ZnPbNa$_{2}$O$_{4}$ (No. 10)
functional: r2SCAN+rVV10
atomic volume: 12 A^3/atom

TlYO2Br2 (Pmmn)
functional: r2SCAN+rVV10
total magnetic moment per atom: 0.0 Bohr magnetons per atom

Si(001) surface with 1 As, 1 P and 3 H atoms added (configuration 996019)
functional: r²SCAN
energy relative to the starting structure: -4.60 eV

BeAuBa (No. 194)
functional: r2SCAN+rVV10
heat of formation: -0.2 eV per atom

LaScGe2 (Pmmn)
functional: the learned potential PET-MAD, at its own relaxed structure and not DFT's
volume after relaxation with a machine learning potential: 22.95 A^3/atom
MLFF-predicted E$_{form}$ after MLFF relaxation: -0.855 eV per atom
ΔE$_{MLIP}$ vs. competing phases (all phases MLIP-relaxed): 89 meV atom⁻¹

cubic CsSrCl3 (Pm-3m)
functional: G₀W₀@r2SCAN
lowest direct r2SCAN+G0W0 bandgap: 8.43 eV
offset of the smallest direct gap above the band gap in G0W0 starting from r2SCAN: 0.19 eV

AgPt$_{2}$Ba$_{2}$(010) (No. 64)
functional: r²SCAN
electron work function: 2.3 eV

TiPt$_{2}$MgO$_{4}$(10-1) (No. 12)
functional: r²SCAN
surface formation energy: 1.2 J/m²